Calculations on the reaction 3 [MoF5]2(g) → Mo(s) + 5 MoF6(g) with rev-vdW-DF2 (remark: this method missed its lab check, putting depositions too far uphill) yield a reaction energy from total electronic energies of -0.24 eV, a reaction Gibbs energy at 200 °C with all gaseous species at partial pressures of 1 bar of -1.09 eV, a reaction Gibbs energy at 300 °C with all gaseous species at partial pressures of 1 bar of -1.23 eV and a reaction Gibbs energy at 400 °C with all gaseous species at partial pressures of 1 bar of -1.37 eV.
With RPBE//rev-vdW-DF2, we obtain for the reaction 3 MoCl4(g) + SiHCl3(g) + 7 H2(g) → Mo3Si(s) + 15 HCl(g) (remark: this method missed its lab check, putting depositions too far uphill) a reaction energy from total electronic energies of 2.97 eV, a reaction Gibbs energy at 200 °C with all gaseous species at partial pressures of 1 bar of 0.61 eV, a reaction Gibbs energy at 300 °C with all gaseous species at partial pressures of 1 bar of 0.11 eV and a reaction Gibbs energy at 400 °C with all gaseous species at partial pressures of 1 bar of -0.39 eV.
With r2SCAN+rVV10//rev-vdW-DF2, we obtain for the reaction 6 Ir(s) + Si2H6(g) → 2 Ir3Si(s) + 3 H2(g) (remark: not checked against measurements) a reaction energy from total electronic energies of -3.64 eV, a reaction Gibbs energy at 200 °C with all gaseous species at partial pressures of 1 bar of -4.63 eV, a reaction Gibbs energy at 300 °C with all gaseous species at partial pressures of 1 bar of -4.82 eV and a reaction Gibbs energy at 400 °C with all gaseous species at partial pressures of 1 bar of -5.00 eV.
With rev-vdW-DF2, we obtain for the reaction 9 AlH3(N(CH3)3)(g) + 2 Co(CO)3(NO)(g) → Co2Al9(s) + 9 N(CH3)3(g) + 6 CO(g) + 23/2 H2(g) + N2(g) + 2 H2O(g) (remark: this method missed its lab check, putting depositions too far uphill) a reaction energy from total electronic energies of -2.53 eV, a reaction Gibbs energy at 200 °C with all gaseous species at partial pressures of 1 bar of -13.96 eV, a reaction Gibbs energy at 300 °C with all gaseous species at partial pressures of 1 bar of -16.22 eV and a reaction Gibbs energy at 400 °C with all gaseous species at partial pressures of 1 bar of -18.48 eV.
With rev-vdW-DF2, we obtain for the reaction Ir(CH2CHCH2)3(g) → Ir(s) + 2 CH2CCH2(g) + 3/2 C2H2(g) + 2 H2(g) (remark: this method missed its lab check, putting depositions too far uphill) a reaction energy from total electronic energies of 5.41 eV, a reaction Gibbs energy at 200 °C with all gaseous species at partial pressures of 1 bar of 1.40 eV, a reaction Gibbs energy at 300 °C with all gaseous species at partial pressures of 1 bar of 0.71 eV and a reaction Gibbs energy at 400 °C with all gaseous species at partial pressures of 1 bar of 0.01 eV.
With rev-vdW-DF2, we obtain for the reaction Ru(acac)3(g) + 3/2 SiH(CH3)3(g) → Ru(s) + 3/2 SiH3OC(CH3)(CHC(CH3)(O))(g) + 21/4 C2H4(g) + 3/2 CO2(g) (acac: acetylacetonate) (remark: this method missed its lab check, putting depositions too far uphill) a reaction energy from total electronic energies of 4.97 eV, a reaction Gibbs energy at 200 °C with all gaseous species at partial pressures of 1 bar of 0.23 eV, a reaction Gibbs energy at 300 °C with all gaseous species at partial pressures of 1 bar of -0.64 eV and a reaction Gibbs energy at 400 °C with all gaseous species at partial pressures of 1 bar of -1.51 eV.
With r2SCAN+rVV10//rev-vdW-DF2, we obtain for the net ALD reaction Ni(PF3)4(g) + 2 SiH2Cl2(g) → NiSi2(s) + 4 HCl(g) + 4 PF3(g) (remark: this method missed its lab check, putting depositions too far uphill) a reaction energy from total electronic energies of 4.54 eV, a reaction Gibbs energy at 200 °C with all gaseous species at partial pressures of 1 bar of 0.87 eV, a reaction Gibbs energy at 300 °C with all gaseous species at partial pressures of 1 bar of 0.17 eV and a reaction Gibbs energy at 400 °C with all gaseous species at partial pressures of 1 bar of -0.51 eV.
Calculations on the reaction TiBr4(g) + 9/2 SiH2Cl2(g) → TiSi(s) + 3 SiHCl3(g) + 1/2 SiBr2(g) + 3/2 H2(g) + 3 HBr(g) with rev-vdW-DF2 (remark: this method missed its lab check, putting depositions too far uphill) yield a reaction energy from total electronic energies of 2.92 eV, a reaction Gibbs energy at 200 °C with all gaseous species at partial pressures of 1 bar of 1.50 eV, a reaction Gibbs energy at 300 °C with all gaseous species at partial pressures of 1 bar of 1.24 eV and a reaction Gibbs energy at 400 °C with all gaseous species at partial pressures of 1 bar of 0.98 eV.